First-principles data

In the lab, ZrCr2 (phase not stated) shows a density of 6.8 g/cm³. According to DFT-PBEsol, C15 ZrCr2 has a crystal density of 7.40 g/cc, a ΔE vs. competing phases of -37 meV/atom and a DOS at E_F of 0.60 per eV per atom.
As measured, LuVO4 (zircon-type, I41/amd) has a density of 6.266 g/cm³ (single crystal, 296 K, X-ray density, single-crystal X-ray diffraction). According to DFT-r2SCAN, scheelite-type lutetium orthovanadate has a crystal density of 7.09 g/cc, a ΔE vs. competing phases of 21 meV/atom and a cohesive energy (E_coh) of 6.62 eV/atom.